Computed values

Si/Ce co-substituted Pca2₁ HfO$_2$ (Si on 3.12% of cation sites, Ce on 3.12% of cation sites), stress-free, one Hf$_{30}$SiCeO$_{64}$ SQS, monodomain, 1 = long axis, 3 = polarization direction with fluorite as the nonpolar reference by DFT-HSE06 (remark: not checked against measurements) => elastic constant C$_{44}$ 75 GPa, elastic constant C$_{55}$ 68 GPa, elastic constant C$_{66}$ 96 GPa
Ca/Ta co-substituted Pca2₁ Hf$_{0.5}$Zr$_{0.5}$O$_2$ (Ca on 3.12% of cation sites, Ta on 6.25% of cation sites), stress-free, one Zr$_{15}$Hf$_{14}$Ta$_2$CaO$_{64}$ SQS, monodomain, 1 = long axis, 3 = polarization direction with fluorite as the nonpolar reference by DFT (LDA) (remark: not checked against measurements) => elastic constant C$_{44}$ 90 GPa, elastic constant C$_{55}$ 96 GPa, elastic constant C$_{66}$ 135 GPa
Ho-doped polar orthorhombic HfO$_2$ (Pca2₁) with Ho on 18.8% of cation sites and charge-compensating vacancies on 4.69% of O sites, stress-free, one Hf$_{26}$Ho$_6$O$_{61}$ SQS, monodomain, 1 = long axis, 3 = polarization direction with fluorite as the nonpolar reference by DFT-PBEsol (remark: not checked against measurements; the polar phase is strongly distorted) => elastic constant C$_{44}$ 70 GPa, elastic constant C$_{55}$ 56 GPa, elastic constant C$_{66}$ 79 GPa
polar orthorhombic Hf$_{0.5}$Zr$_{0.5}$O$_2$ (space group Pca2_1) with 6.25% of the cations replaced by La and 3.12% of the anions replaced by Cl, stress-free, one Hf$_{15}$Zr$_{15}$La$_2$O$_{62}$Cl$_2$ SQS, monodomain, 1 = long axis, 3 = polarization direction with fluorite as the nonpolar reference by DFT-r2SCAN (remark: not checked against measurements) => elastic constant C$_{44}$ 76 GPa, elastic constant C$_{55}$ 80 GPa, elastic constant C$_{66}$ 114 GPa
Al/P co-substituted Pca2₁ HfO$_2$ (Al on 3.12% of cation sites, P on 3.12% of cation sites), stress-free, one Hf$_{30}$AlPO$_{64}$ SQS, monodomain, 1 = long axis, 3 = polarization direction with fluorite as the nonpolar reference by DFT-HSE06 (remark: not checked against measurements; a more distorted form of the stress-free polar phase is lower) => elastic constant C$_{44}$ 85 GPa, elastic constant C$_{55}$ 62 GPa, elastic constant C$_{66}$ 107 GPa
Sc/W co-substituted Pca2₁ Hf$_{0.5}$Zr$_{0.5}$O$_2$ (Sc on 12.5% of cation sites, W on 6.25% of cation sites), stress-free, one Hf$_{13}$Zr$_{13}$Sc$_4$W$_2$O$_{64}$ SQS, monodomain, 1 = long axis, 3 = polarization direction with fluorite as the nonpolar reference by DFT-HSE06 (remark: not checked against measurements) => elastic constant C$_{44}$ 86 GPa, elastic constant C$_{55}$ 68 GPa, elastic constant C$_{66}$ 110 GPa
Pr-doped polar orthorhombic Hf$_{0.5}$Zr$_{0.5}$O$_2$ (Pca2₁) with Pr on 12.5% of cation sites and charge-compensating vacancies on 3.12% of O sites, stress-free, one Hf$_{14}$Zr$_{14}$Pr$_4$O$_{62}$ SQS, monodomain, 1 = long axis, 3 = polarization direction with fluorite as the nonpolar reference by DFT-HSE06 (remark: not checked against measurements) => elastic constant C$_{44}$ 76 GPa, elastic constant C$_{55}$ 55 GPa, elastic constant C$_{66}$ 93 GPa